Computed values

* a-Si₃N₄ with an areal density of 4.3 per nm² for NH₂ and 4.3 per nm² for NH, tetrakis(tert-butoxo)hafnium adsorbed on a full inhibitor layer of acetic acid (bound by AcOH + NH2* → C2H3O2* + NH3; 4.3 per nm²), less one molecule per cell,, lateral cell area: 1.16 nm²: transition-state theory on r2SCAN+rVV10 (remark: not checked against measurements; crowded by its periodic images; one patch of a glass that a learned potential made; the slab has a lower form; with estimated vibrations) Arrhenius desorption activation energy of the intact molecule at 250 °C 1.24 eV, log10 of the desorption prefactor of the molecularly adsorbed species in s⁻¹ at 250 °C 24.6, log10 of the molecular desorption rate constant in s⁻¹ at 150 °C 9.8, log10 of the molecular desorption rate constant in s⁻¹ at 250 °C 12.6
* gas-phase reaction WBr4 → WBr3 + Br: optB88-vdW//PBE0-D3(BJ) (remark: not checked against measurements) 298 K enthalpy of reaction 329.4 kJ mol⁻¹
* [Au(C₃H₄N₂)(OH)(H₂O)₂]²⁺ dissolved in water, square planar, singlet, ligand bound by 1 ring N, protonated at ring N; ligand, in any protonation state: pyrazole: ωB97M-V/SMD//B3LYP-D4 with no outer waters Au–N(ring) Wiberg bond index 0.50, bond order between gold and coordinated OH⁻ from Wiberg analysis 0.61, lowest Au–OH2 Wiberg bond index 0.28, highest Wiberg bond index (WBI) between Au and a coordinated water molecule 0.31
* 2H-AlN, vacancy–Y defect pair (v(Al)–Y(Al)), ground-state configuration along the migration path: r²SCAN (remark: a rival form or path lies close; not checked against measurements) V_rel (q = -3, EF = VBM) 17.0 Å^3, charge-state -3 relaxation volume, Fermi level pinned to the conduction band edge -3.3 Å^3
* gas-phase dissociative electron attachment e⁻ + AlMe3(C2H4) → AlMe3⁻ + C2H4: r2SCAN-D4//ωB97X-D3(BJ) (remark: not checked against measurements) reaction threshold energy from thermochemistry at 0 K 0.28 eV
* the reaction Cu(dmap)* + O* → Cu(CH3N(CH3)CH2C(CH3)O)* + OH* on Cu(111), dmap: 1-dimethylamino-2-propoxide: r2SCAN+rVV10//rev-vdW-DF2 (remark: this method puts whole depositions too far uphill) ΔE of reaction with adsorbates at infinite separation -0.04 eV
* baddeleyite-type HfO₂, Ag dopant on a Hf site: HSE06 shortest Ag–O separation, defect charge -2 2.05 Å, displacement of Ag from the lattice site in charge state -2 0.48 Å, shortest Ag–O separation, defect charge -3 2.24 Å, displacement of Ag from the lattice site in charge state -3 0.09 Å
* adsorbed rhenium cluster of 5 atoms on graphene, unreacted with the surface: PBEsol (remark: the same calculation in r2SCAN+rVV10 missed its lab check) energy of the heaped or upright form less the flat-lying form -2.16 eV
* Si3Ge (P-4m2) with B on 2.08% of the Si sites (7.5×10²⁰ cm⁻³), ordered alloy, periodic array of neutral dopants, site beside 4 Si, at the undoped r2SCAN lattice, site symmetry -42m, no spin-orbit coupling: TASK on r2SCAN geometries (remark: not checked against measurements; another form is close in energy, and other methods may prefer it) VBM position above EF 0.315 eV, distance of the Fermi level below the bottom of the conduction band 1.017 eV
* layered hexagonal (held flat) GaN with Sc on 50% of the cation sites, clamped to the wurtzite phase's (0001) plane at +2% biaxial strain, one quasi-random Ga24Sc24N48 cell: LDA (remark: not checked against measurements) a lattice parameter 3.426 Å, cell length c 4.523 Å
* amorphous SiO₂ with a methylated surface, used as a model of SiOCH, having 2.8 Si-CH₃ and 1.4 OH per square nanometer, reaction O-H* + SiH2(NEt2)2 → O-SiH(NEt2)2* + H2 (SiH2(NEt2)2 = bis(diethylamino)silane), at a gas pressure of 10 Pa, in a 1.45 nm² simulation cell: transition-state theory on HSE06-D3(BJ)//r2SCAN+rVV10 (remark: r2SCAN+rVV10 missed its lab check on sticking probabilities; one patch of a glass that a learned potential made; the slab may have a lower form; with estimated vibrations) log10(r_net / s⁻¹) per site at 150 °C, competing reactions neglected -9.5, log10(r_net / s⁻¹) per site at 250 °C, competing reactions neglected -8.3, log10(r_net / s⁻¹) per site at 350 °C, competing reactions neglected -7.6, log10(r_net / s⁻¹) per site at 450 °C, competing reactions neglected -7.0
* gaseous Au(PH3)⁻, singlet, anion of: (phosphine)gold: ωB97X-D3(BJ) charge on the Au atom from Hirshfeld population analysis (HPA) -0.78 e, Hirshfeld (stockholder) charge on the phosphane ligand -0.22 e
* diamond cubic Si, substitutional Ta dopant, ground-state structure at each charge state q: r²SCAN lowest principal value of the force dipole tensor at defect charge q = 0 (positive when it dilates the crystal) 4.2 eV, intermediate principal elastic dipole component, charge 0 (sign convention: positive = expansive) 5.8 eV, highest principal component of the elastic dipole tensor, P_max (charge state 0, positive for expansion of the host) 8.0 eV
* Nb (space group Im3̄m, No. 229), substrate-free layer, 2.97 nm thick, parallel to the (111) plane, 31-atomic-layer-thick film: RPBE on rescaled r2SCAN geometries (remark: a slightly lower magnetic state may exist) Fermi-level DOS per atom 1.43 states/(eV atom)
* bare, unpassivated (001) surface of the C54 polymorph of TiSi₂, surface Si atom (bonded to 2 Si and 4 Ti, and to C of the adsorbate; level with the adsorbate-free surface's top heavy atom) beside intact adsorbed pyridine, surface coverage 0.64 nm⁻²: RPBE ΔSCF on r2SCAN+rVV10 geometries (remark: its lab check passed, but had no case like this; the thin slab distorts; the surface is metastable, as it has a lower form) EB(Si 2p3/2) (EF = 0, calibrated to one experimental line) 99.35 eV, Si 2p3/2 BE shift from the substrate signal 0.27 eV
* ZrO₂:(In,Ta) in the polar Pca2₁ phase, on 12.5% and 12.5% of cation sites respectively, zero stress, one Zr₂₄In₄Ta₄O₆₄ SQS supercell, best unconstrained minimum-energy path found for switching 32 f.u.: r2SCAN+rVV10 (remark: not checked against measurements) polarization reversal barrier 36.2 meV per formula unit
* an isolated pair of neutral He and S atoms, lowest electronic state found, head-on collision, by centre-of-mass energy: scalar-relativistic MP2 (remark: not checked against measurements) classical turning point at 1 eV 1.846 Å, classical turning point at 3 eV 1.217 Å, classical turning point at 10 eV 0.928 Å, classical turning point at 30 eV 0.730 Å, classical turning point at 100 eV 0.523 Å, classical turning point at 300 eV 0.3394 Å
* monoclinic (P21/c) ZrO2 with Cd on 3.12% of the cation sites and compensating vacancies on 1.56% of the O sites, stress-free, one quasi-random Zr31CdO63 cell: LDA orientationally averaged static dielectric constant, clamped cell 19.3, lowest principal clamped static permittivity ε^S 15.9, middle eigenvalue of the static dielectric tensor at fixed strain 20.2, highest principal component of the static clamped-strain permittivity 21.7
* selenium-doped R3m InGaZnO₄ with a dopant concentration of 3.1×10²¹ cm⁻³ (6.25% of the oxygen sites), crystal with Ga and Zn in separate layers, periodic array of neutral dopants, site beside 1 Ga and 3 Zn, at the undoped r2SCAN lattice, site symmetry 3m, no spin-orbit coupling: r²SCAN (remark: not checked against measurements; another form is close in energy, and other methods may prefer it; the valence band edge is ill-defined) calculated mean energy of the lowest impurity band in the gap (above the valence band edge) 0.21 eV, calculated bottom of the lowest impurity band in the gap (above the valence band edge) 0.07 eV, calculated top of the lowest impurity band in the gap (above the valence band edge) 0.69 eV, filling of the lowest impurity band in the gap 100 %, share on Se of the lowest impurity band in the gap 30 %, share on Se's neighbors of the lowest impurity band in the gap 18 %
* gaseous SiCl(OMe)2, name: chlorodimethoxosilicon: ωB97X-D3(BJ) r(Si-Cl) 2.081 Å, centre-to-ligand Si–O distance 1.628 Å, Cl-Si-O bond angle 110 degrees, angle O-Si-O 105 degrees
* thermal ALD of rhodium films on Rh(211) from Rh(CH₂CHCH₂)(CO)₂, with H₂O as the second reactant, doses: 10 Pa for 2 s then 100 Pa for 10 s, with 5 s purges: a mean-field microkinetic model on optB88-vdW//rev-vdW-DF2 (worse than guessing on published processes) (remark: this model missed its lab check; every site acts as a step edge in the model; the precursor already loosens a ligand as it lands; the model has no sink for the precursor's carbon, so any that stays limits growth; self-limited growth) net Rh growth per cycle at 300 °C 14 atoms/nm²
* N₂H₄ on an otherwise clean Ru(0001) surface, undissociated, 0.99 molecules/nm²: rev-vdW-DF2 shortest bond length between an N atom of the adsorbate and an Ru atom of the surface 2.19 Å
* the gas-phase dissociation tBuBr⁺ (in loosely held pieces) → tBu + Br⁺, parent molecule: tert-butyl bromide: ωB97M-V//ωB97X-D3(BJ) (remark: not checked against measurements) dissociation energy at 0 K 5.24 eV
* Ir-Al compound IrAl (space group Pm3̄m, No. 221), S bound to the Al vacancy, S coordination: 6 Ir + 2 Al, vacancy E_f included, S ref.: H₂S with H₂ evolved, Al ref.: pure element: r²SCAN (remark: not checked against measurements; the real crystal is probably full of vacancies, unlike this ideal one) dissolution energy neglecting zero-point vibrations 5.22 eV, solution energy E_sol including zero-point energy 5.14 eV
* interstitial La atom in a-SiOₓ (x = 1.5), total charge +1, sample mean over the set of cells: r²SCAN (remark: the glass is a bond-switching model) net spin moment at the migration saddle point 0 μ_B, La nearest-neighbor distance at the top of the migration barrier 1.96 Å, transition-state strain energy of the glass matrix for migration 7.25 eV
* gaseous SiMe(NMe2)3⁺, doublet, cation of: tris(dimethylamino)(methyl)silane: ωB97X-D3(BJ) charge on the Si atom from Hirshfeld population analysis (HPA) 0.49 e, methyl ligand charge (Hirshfeld) -0.01 e, lowest Hirshfeld charge on a single dimethylamido ligand 0.01 e, max q_Hirshfeld(NMe2 ligand) 0.25 e, Hirshfeld spin density on Si 0.01, Hirshfeld spin population on CH₃ 0.00
* PCl₃ on an otherwise clean W(110) surface, coverage 0.88 per nm², reacted: split into P (on W) and 3 × Cl (on W), 3 P-Cl bonds opened: vdW-DF2 (remark: the same calculation in r2SCAN+rVV10 missed its lab check; other products may be lower) energy of reactive adsorption from the gas phase, negative for exothermic adsorption -6.77 eV
* wurtzite-structure AlN with 8.33% of its cation sites occupied by B, film orientation (0001), +2% biaxial strain, Al₄₄B₄N₄₈ simulation cell, one quasi-random structure: LDA (remark: the same calculation in r2SCAN+rVV10 missed its lab check) kt2 (electromechanical coupling) 12.7 %
* lone Mn atom on a substrate-free pristine 1T-ZrS₂ single layer: rev-vdW-DF2 on r2SCAN+rVV10 geometries (remark: not checked against measurements) Eb for penetration through the sheet, from the landing site 2.55 eV
* unimolecular gas-phase decomposition of Al(GeH₃)Cl₂ to AlCl₂ + GeH₃: ωB97M-V//ωB97X-D3(BJ) (remark: not checked against measurements) BDE(0 K) 2.97 eV
* Si₂₂C₂₂O₃₃H₆₆ model of organosilicate glass (SiCOH) with a methyl-to-silicon ratio of 1, reaction Si-CH3 + H2O → Si-OH + CH4 of one molecule with one Si-CH3 bond, product state for one representative 1.84 Å Si–C bond, attacked Si initially coordinated by 3 O and 1 C, leaving C by 3 H and 1 Si at 109°, 111° and 113° to that bond: r2SCAN+rVV10 (remark: the glass is a bond-switching model) QTAIM charge of the attacked Si center 3.25 e, QTAIM charge of the molecule's O atom -1.45 e
* titanium silicide TiSi (space group Pnma, No. 62), Ti randomly substituted for Si, c = 3.1/100 per lattice site, or 6% relative to Si sites only, static ions, directional average: LDA + Kubo-Greenwood on PBEsol geometries (remark: not checked against measurements; may be somewhat high, as the method gives the perfect crystal a resistivity too; the host has few or slow carriers, so it may be off severalfold; run without spin, though such a defect may be magnetic) ρ_res 157 μΩ cm, residual electrical resistivity normalized by defect concentration 50 μΩ cm per % of sites